Calculated properties

Q: What does ωB97M-V//ωB97X-D3(BJ) give for the gas-phase dissociative ionization e⁻ + Ti(OMe)4(AsH3) → Ti(OMe)4⁺ + AsH3 + 2 e⁻ (remark: not checked against measurements)?
A: The thermochemical threshold at 0 K is 8.97 eV.

Q: What does DFT (PBEsol) give for grain-boundary Ge in fcc Cu (Σ17 symmetric tilt, (410) plane, [001] axis) (1 solute atom per 0.79 nm²) (remark: the same calculation in r2SCAN missed its lab check)?
A: The E_seg at the most favorable segregation site, relative to a substitutional site in bulk Cu (negative if bound) is -0.36 eV.

Task: estimate the r2SCAN+rVV10 with HSE06 band edges result for ruthenium at an interstitial site in sphalerite-type CdTe (under the most favourable growth conditions for the dopant, Δμ_Ru = 0 eV relative to the elemental phase) (remark: a lower state may be missing; not checked against measurements).
Answer: E_f(q = +3, E_F = E_VBM) 2.32 eV, E_f(q = +2, E_F = E_VBM) 2.06 eV, E_f(q = +1, E_F = E_VBM) 2.37 eV, E_f(q = 0, E_F = E_VBM) 3.48 eV, E_f(q = -1, E_F = E_VBM) 5.24 eV and E_f(q = -2, E_F = E_VBM) 7.43 eV

Task: estimate the r2SCAN meta-GGA result for an O atom (bonded to 3 Ga; 3.72 Å from the defect) at interstitial H (charge +1; as a hydroxyl; nearest metals Ga at 2.4 Å, Ga at 2.7 Å, Ga at 3.1 Å, Ga at 3.3 Å and Ga at 3.3 Å) in amorphous-phase Ga2O3 (remark: not checked against measurements; a learned potential made the glass; without the cell's charged background, about 0.2 eV higher per unit of positive charge; with the core hole its sign may differ).
Answer: O 1s binding energy shift in the initial-state approximation, relative to the O mean in the pristine film -0.01 eV and O 1s binding energy shift without final-state effects, relative to the same atom in the absence of the defect 0.29 eV

Q: What does r2SCAN+rVV10//rev-vdW-DF2 give for SiCl4 adsorbed on Ru/Si-terminated CsCl-type RuSi(110) precovered with 3.1 PF3 per nm² (slab cell with a surface area of 0.97 nm²) (remark: the same calculation in rev-vdW-DF2 missed its lab check on clean surfaces)?
A: The adsorption energy (negative values indicate binding) is -0.64 eV and the weakening of adsorption relative to the clean surface (positive if weaker) is -0.11 eV.

Task: estimate the HSE06-D3(BJ)//r2SCAN+rVV10 result for the etch step *Zr + *OH + HCl(g) + H2O(g) → *Zr-Cl + H2O(g) + H2O(g) (HCl turning OH into H2O, with H2O as the proton's relay) on hydroxylated monoclinic ZrO2(001) slab with 7.5 bridging OH per square nanometre (A_cell = 1.07 nm²).
Answer: computed gap between the highest occupied and lowest unoccupied levels of the thin slab before reaction, including surface states 5.52 eV, pre-reaction highest occupied energy level of the slab with respect to vacuum -7.86 eV, LUMO level of the slab before the etch step (E_vac = 0) -2.35 eV, computed E_g (thin slab with surface states, after the step, any gaseous product desorbed) 4.80 eV, vacuum-referenced energy of the slab's highest occupied state after reaction and desorption of any volatile product -7.65 eV and vacuum-aligned lowest unoccupied level of the product slab, free of gaseous products -2.85 eV

Q: What does r2SCAN + T-matrix give for cadmium replacing aluminum in α-Al2O3 [R-3c, No. 167] (defect charge of -1) (remark: not checked against measurements; the defect's scattering is probably a little low; a charged defect's resonance can depend on the cell's size)?
A: The lowest resonant phonon-scattering frequency, sharp or broad, from the scattering phase shifts is 3.4 THz.

Task: estimate the ωB97M-V/SMD//B3LYP-D4 with no outer waters result for [Hf(C6H5O3)(OH)3(H2O)] dissolved in water (distorted octahedral, singlet, ligand bound by 1 carbonyl O and 1 phenolic O; ligand, in any protonation state: maltolate).
Answer: energy of the highest occupied molecular orbital -8.614 eV, LUMO energy (may be a diffuse state) 0.379 eV, solvation energy ΔE_solv in implicit solvent -149.4 kJ mol⁻¹ and electric dipole moment (μ) 14.77 D

Task: estimate the RPBE on r2SCAN geometries result for rhodium diffusion by exchange with a vacancy in NiSi2 [Fm-3m, No. 225] (substitutional on the Si site, paired with a Si vacancy, chemical potentials limited by the elemental phases or spontaneous vacancy formation, competing compounds neglected) (remark: the same calculation in r2SCAN missed its lab check; a lower, disordered structure isn't counted; may not be converged with the cell's size; an upper bound; diffusion in real samples may be far faster).
Answer: E_a for diffusion, equilibrium c_v, Ni-rich 1.64 eV and E_a for diffusion, equilibrium c_v, Si-rich 2.11 eV

Q: What does r2SCAN+rVV10 on r2SCAN geometries give for the recoil ejection of HF from the surface of reconstructed amorphous SiO2 surface with free OH, with 5.5 HF/nm² added (outward-normal kick to the whole HF, not covalently bound, F 2.78 Å below the topmost atom, 1.45 nm² surface cell at 0 K) (remark: not checked against measurements; a learned potential made the glass)?
A: The single-point removal energy of neutral HF with no geometry optimization is 0.87 eV.

Q: What does r2SCAN with a full core hole give for an O atom (neighbours Ga at 1.92 Å (which has 3 O), In at 2.15 Å (5 O), In at 2.23 Å (6 O), In at 2.39 Å (6 O); 3.2 Å from the defect) at an O vacancy (charge 0; the missing O was bonded to 1 In, 1 Ga and 1 Zn; nearest metals Ga at 1.5 Å, In at 1.9 Å, Zn at 2.5 Å, Ga at 3.4 Å and Zn at 3.5 Å) in amorphous oxide with a metal composition of In:Ga:Zn = 2:1:1 (smeared by 1 eV, energy axis anchored to the peak position measured for ZnO) (remark: not checked against measurements; a learned potential made the glass)?
A: The oxygen K-edge photoabsorption cross section at peak 1 of 3 is 0.84 Mb, the maximum cross-section σ_max of O K-edge absorption peak 2 of 3 is 1.14 Mb and the σ_peak (O K-edge XAS, peak 3 of 3) is 0.34 Mb.

Task: estimate the r2SCAN meta-GGA result for a Zn atom (bonded to 4 O; 2.45 Å from the defect) at interstitial H (charge +1; as a hydroxyl; nearest metals Zn at 2.4 Å, Zn at 2.4 Å, Zn at 2.4 Å, Zn at 2.6 Å and In at 2.7 Å) in amorphous In-Ga-Zn oxide (In:Ga:Zn = 1:1:4) (remark: such values missed their lab check; a learned potential made the glass; includes a lasting rearrangement of the glass).
Answer: nuclear quadrupole coupling constant C_Q of ⁶⁷Zn 16.4 MHz and η (EFG) 0.59